crystal & case & theory & remark & result \\
\hline
amorphous indium zinc oxide with an atomic In:Zn ratio of 1:2 & O atom (bonded to 3 In and 1 Zn at 1.98 to 2.18 Å), defect-free quenched configuration #3 & HSE06 on r²SCAN geometries & such values missed their lab check; a learned potential made the glass & ¹⁷O quadrupole coupling C_Q (eQV_zz/h) -1.96 MHz \\
the aqueous cleavage of the Si-H bond of Si-H on the dimer of a nine-atom cage cut from Si(100) and capped with H (a cluster model of silicon) by OH⁻ with N(CH3)4⁺ & 3 further explicit waters, etchant at 1 mol/L, its parts already together, associative path & ωB97M-V/SMD//B3LYP-D4 & this method missed its lab check & E$_{elec}$(RC) rel. to isolated reactants -31.5 kJ/mol; ΔE$_{elec}$ of TS1 (Si-O formation) vs. separated reactants -21.5 kJ/mol; electronic energy ΔE of the addition intermediate referenced to the free reactants -49.5 kJ/mol; E$_{el}$(TS2, Si–H breaking and H transfer) − E$_{el}$(separated reactants) 17.4 kJ/mol; electronic energy of the product complex relative to the isolated reactants -101.1 kJ/mol \\